C$_{3}$H$_{5}$N$_{9}$ (space group P$\bar{1}$, No. 2), +3% biaxial (001) strain at constant perpendicular cell length
functional: HSE06+D3
average nearest-neighbour interatomic distance: 1.185 Å
min. N–1NN distance: 1.015 Å
maximum distance from N to its first-shell neighbors: 1.440 Å

Ga$_{2}$SSe$_{2}$ (space group Cc, No. 9)
functional: PBEsol
remark: doubtful
average nearest-neighbour interatomic distance: 2.305 Å

Mg$_{3}$CoO$_{6}$ (space group R$\bar{3}$, No. 148), lattice parameters set to Mg$_{3}$IrO$_{6}$ values
functional: r2SCAN
average nearest-neighbour interatomic distance: 1.926 Å
average nearest-neighbor distance at the 6-coordinate Co site: 1.859 Å

HfS$_{2}$ (hafnium disulfide) (space group P6$_{3}$/mmc, No. 194), lattice parameters set to TiS$_{2}$ values
functional: r²SCAN+D3(BJ)
average nearest-neighbour interatomic distance: 2.495 Å
average nearest-neighbor distance at the 6-coordinate Hf site: 2.495 Å